At the r2SCAN level, BaLuPd2Ga2 (P-3m1) shows a formation enthalpy of -0.8 eV atom⁻¹.